Formula & Case & Method & Remark & Hf 4f7/2 core ionization energy (relative to the vacuum level of the surface with no adsorbate, calibrated using one experimental peak) [eV] \\
\hline
a-HfO$_{2}$ (6.7 F/nm²) & surface Hf atom (bonded to 5 O, and to F of the adsorbate; 4.0 Å below the adsorbate-free surface's top heavy atom) beside reacted XeF2 (split into Xe (with no bond to the surface) and 2 × F (on Hf)), at a coverage of 0.84/nm² & HSE06 ΔSCF on r2SCAN+rVV10 geometries & its lab check passed, but had no case like this; one small patch, and a learned potential made the glass; the surface is metastable, as it has a lower form; its calibration, in a metal, may not carry over; other products may be lower; less sure for a transition metal in a compound & 22.31 \\